Task: estimate the PBE0-D3(BJ) result for gaseous MoCl5(NiPr2).
Answer: shortest Mo-Cl bond length (center to ligand) 2.295 Å, maximum Mo-Cl distance between the central atom and its ligands 2.325 Å, Mo-N bond length (central atom to ligand) 1.933 Å, IAO charge on the central Mo 1.32 e and q_Bader(Mo), central atom 2.33 e

Q: What does PBE0-D3(BJ) give for gaseous MoCl5(NCMe) (NCMe: acetonitrile)?
A: The shortest Mo-Cl bond length (center to ligand) is 2.240 Å, the maximum Mo-Cl distance between the central atom and its ligands is 2.313 Å, the Mo-N bond length (central atom to ligand) is 2.219 Å, the IAO charge on the central Mo is 1.24 e and the q_Bader(Mo), central atom is 2.20 e.

Task: estimate the ωB97X-D3(BJ) result for gaseous MoCl4(NEt2)⁺ (singlet, cation of: tetrachloro(diethylamido)molybdenum) (remark: the ion is at best metastable).
Answer: length of the shortest bond between central Mo and ligand Cl 2.201 Å, center-to-ligand d_max(Mo–Cl) 2.274 Å, R_Mo–N 1.801 Å, smallest chlorine–molybdenum–chlorine angle 88 degrees, max. bond angle Cl-Mo-Cl 175 degrees and θ_min(Cl–Mo–N) 93 degrees

Q: What does ωB97X-D3(BJ) give for gaseous MoCl5(SMe2) (name: pentachloro(dimethyl sulfide)molybdenum)?
A: The length of the shortest bond between central Mo and ligand Cl is 2.237 Å, the center-to-ligand d_max(Mo–Cl) is 2.306 Å, the R_Mo–S is 2.603 Å, the smallest chlorine–molybdenum–chlorine angle is 89 degrees, the max. bond angle Cl-Mo-Cl is 176 degrees and the θ_min(Cl–Mo–S) is 80 degrees.

Task: estimate the ωB97X-D3(BJ) result for gaseous MoCl3(OMe) (name: trichloro(methoxo)molybdenum).
Answer: length of the shortest bond between central Mo and ligand Cl 2.246 Å, center-to-ligand d_max(Mo–Cl) 2.255 Å, R_Mo–O 1.823 Å, smallest chlorine–molybdenum–chlorine angle 102 degrees, max. bond angle Cl-Mo-Cl 117 degrees and θ_min(Cl–Mo–O) 107 degrees

Task: estimate the ωB97X-D3(BJ) result for gaseous MoCl5(NHMe2)⁺ (singlet, cation of: pentachloro(dimethylamine)molybdenum) (remark: a ground state's spin is unsure).
Answer: length of the shortest bond between central Mo and ligand Cl 2.175 Å, center-to-ligand d_max(Mo–Cl) 2.246 Å, R_Mo–N 2.340 Å, smallest chlorine–molybdenum–chlorine angle 88 degrees, max. bond angle Cl-Mo-Cl 165 degrees and θ_min(Cl–Mo–N) 79 degrees

Task: estimate the ωB97X-D3(BJ) result for gaseous MoCl3(NEtMe)⁺ (doublet, cation of: trichloro(ethylmethylamido)molybdenum).
Answer: length of the shortest bond between central Mo and ligand Cl 2.178 Å, center-to-ligand d_max(Mo–Cl) 2.196 Å, R_Mo–N 1.818 Å, smallest chlorine–molybdenum–chlorine angle 109 degrees, max. bond angle Cl-Mo-Cl 117 degrees and θ_min(Cl–Mo–N) 104 degrees

Task: estimate the ωB97X-D3(BJ) result for gaseous MoCl3(NMe2) (name: trichloro(dimethylamido)molybdenum).
Answer: length of the shortest bond between central Mo and ligand Cl 2.263 Å, center-to-ligand d_max(Mo–Cl) 2.269 Å, R_Mo–N 1.860 Å, smallest chlorine–molybdenum–chlorine angle 103 degrees, max. bond angle Cl-Mo-Cl 122 degrees and θ_min(Cl–Mo–N) 104 degrees

Task: estimate the PBE0-D3(BJ) result for gaseous MoCl5.
Answer: shortest Mo-Cl bond length (center to ligand) 2.205 Å, maximum Mo-Cl distance between the central atom and its ligands 2.291 Å, IAO charge on the central Mo 1.20 e and q_Bader(Mo), central atom 2.09 e

Q: What does ωB97X-D3(BJ) give for gaseous MoCl3(OiPr)⁺ (doublet, cation of: trichloro(isopropoxo)molybdenum)?
A: The length of the shortest bond between central Mo and ligand Cl is 2.173 Å, the center-to-ligand d_max(Mo–Cl) is 2.185 Å, the R_Mo–O is 1.741 Å, the smallest chlorine–molybdenum–chlorine angle is 102 degrees, the max. bond angle Cl-Mo-Cl is 110 degrees and the θ_min(Cl–Mo–O) is 106 degrees.

Q: What does PBE0-D3(BJ) give for gaseous MoCl3(OiPr)2?
A: The shortest Mo-Cl bond length (center to ligand) is 2.251 Å, the maximum Mo-Cl distance between the central atom and its ligands is 2.376 Å, the Mo-O bond length (central atom to ligand) is 1.802 Å, the IAO charge on the central Mo is 1.46 e and the q_Bader(Mo), central atom is 2.34 e.

Task: estimate the PBE0-D3(BJ) result for gaseous MoCl5(NHMe).
Answer: shortest Mo-Cl bond length (center to ligand) 2.288 Å, maximum Mo-Cl distance between the central atom and its ligands 2.329 Å, Mo-N bond length (central atom to ligand) 1.932 Å, IAO charge on the central Mo 1.32 e and q_Bader(Mo), central atom 2.33 e